First-principles data

We ran rev-vdW-DF2 on splitting of chemisorbed CH3CH2CH2 into adsorbed CH3CH2CH and a hydrogen adatom on Al-terminated Al3Ti(110) (remark: this method missed its lab check) and found that its activation barrier from the adsorbed reactant is 1.00 eV. When gaseous CoOF2 (name: difluorooxocobalt) is calculated with binary-encounter-Bethe (BEB) theory on Hartree-Fock orbitals with an ωB97M-V threshold (remark: not checked against measurements; its ionization threshold is unsure; Hartree-Fock's electronic state may differ from DFT's), the total electron-impact ionization cross section at 200 eV is 5.31 Å², the total electron-impact ionization cross section at 500 eV is 3.70 Å² and the total electron-impact ionization cross section at 1000 eV is 2.42 Å². When HCOOH adsorbed on germanium (100)-(2×1) terminated with one H per dimer atom (undissociated, 0.78 molecules/nm²) is calculated with r2SCAN+rVV10, the shortest nonbonded distance from adsorbate H to surface H is 1.75 Å, the largest change in C-O bond length on adsorption is -0.013 Å, the largest change in O-H bond length on adsorption is 0.009 Å and the largest change in C-H bond length on adsorption is 0.000 Å. When a surface O atom (bonded to Si; accepting an H bond from N, accepting an H bond from O; 0.4 Å below the adsorbate-free surface's top heavy atom) beside reacted HNMe2 (turned into C2H8N (with H from the slab, with no bond to the surface)) on amorphous SiO2 bearing 4.1 OH groups per square nanometer (adsorbate coverage of 0.69 per nm²) is calculated with r2SCAN ΔSCF on r2SCAN+rVV10 geometries (remark: its lab check passed, but had no case like this; one small patch, and a learned potential made the glass; the surface is metastable, as it has a lower form; other products may be lower), the core-level O 1s binding energy (from the vacuum level of the adsorbate-free surface, calibrated to one measured line) is 536.13 eV, the core-level O 1s binding-energy shift (relative to the substrate's own line) is -2.08 eV, the initial-state part of the O 1s shift (relative to the substrate's own line) is -1.81 eV and the final-state (screening) part of the O 1s shift (relative to the substrate's own line) is -0.27 eV. When the band of the symmetric Ge-H stretch of GeH3 bonded to Ge (one mode per cell) at the reacting site after the step GeH4(g) + Cl* → GeH3* + HCl(g) (at a surface Ge atom next to Si) on Si(001)-(2×1):Cl surface (computational cell 2.4 nm² in area) is calculated with DFT-PBEsol (remark: not checked against measurements; the product may have lower forms; rough, from few k-points), the infrared intensity (per cell, summed over both in-plane directions) is 2.4 km/mol. When a free-standing 0.68 nm thick (110) film of Ir in Fm-3m (5 atomic layers, with 9.5 N atoms/nm² adsorbed in an ordered layer on the top face, 300 K, current along [001]) is calculated with PBEsol on rescaled r2SCAN geometries (remark: not checked against measurements), the ballistic conductance per width is 9.18 G₀/nm, the ballistic conductance per cross-sectional area is 1.05 ×10¹⁵ S/m², the ratio to the bulk's ballistic conductance per area is 0.510 and the ratio to the bulk's conductivity (at the same constant relaxation time) is 0.188. We ran rev-vdW-DF2//r2SCAN+rVV10 on MoO2Cl2 adsorbate on a hydroxylated Y2O3(111) surface (bixbyite structure) with a bridging OH coverage of 3.1 per nm² (undissociated, 0.52 molecules/nm²) (remark: not checked against measurements; at best metastable, as a reacted form is lower in r2SCAN+rVV10) and found that its adsorption energy (negative if bound) is -2.61 eV. When Al(CH3CH(CH2)CH3)(dmap) adsorbed on Al/Ni-terminated NiAl(110) (dmap: 1-dimethylamino-2-propoxide) is calculated with RPBE//rev-vdW-DF2 (remark: the same calculation in rev-vdW-DF2 missed its lab check), the formation energy (against Al(s), CH4(g), H2O(g), NH3(g) and H2(g)) is 7.25 eV. When aluminum- and fluorine-doped HfO2 in the nonpolar Pbcn o-phase (3.12% of cation sites and 1.56% of anion sites, respectively) (fully relaxed, single Hf31AlO63F SQS) is calculated with DFT-r2SCAN (remark: not checked against measurements), the energy relative to the polar Pca21 phase is 9.7 meV per formula unit. When cyclo[C(CCH)CCHCHCHCH] adsorbed on Mo(110) is calculated with rev-vdW-DF2, the net Bader charge on the adsorbate is -2.14 e, the work function change on adsorption (one adsorbate per 1.12 nm²) is -0.53 eV and the highest harmonic wavenumber of the adsorbate is 3063 cm-1. When the etch step *AuBr + *Br → AuBr2(g) (the Au is an adatom, and takes Br from the terrace) on Au(111) with a terrace Br coverage of 0.9 nm⁻² (periodic surface cell, 1.16 nm² in area) is calculated with transition-state theory on rev-vdW-DF2//r2SCAN+rVV10 (remark: not checked against measurements; a higher saddle may lie on the way; the products lie above the transition state), the log10 of the rate constant of crossing the barrier in s⁻¹ (25 °C) is 11.6, the log10 of the rate constant of crossing the barrier in s⁻¹ (250 °C) is 11.9 and the log10 of the rate constant of crossing the barrier in s⁻¹ (600 °C) is 12.0. We ran r2SCAN-D4/SMD//B3LYP-D4 with no outer waters on the aqueous conversion of [La(H2PO4)(H2O)8]²⁺ (tricapped trigonal prismatic, singlet, ligand bound by 1 phosphoryl O, protonated at phosphoryl O ×2) to [La(H2PO4)(H2O)7]²⁺ (square antiprismatic, singlet, ligand bound by 1 phosphoryl O, protonated at phosphoryl O ×2) (balanced by liquid water; ligand, in any protonation state: phosphate) (remark: not checked against measurements) and found that its standard Gibbs energy change at 25 °C is 1.4 kJ/mol.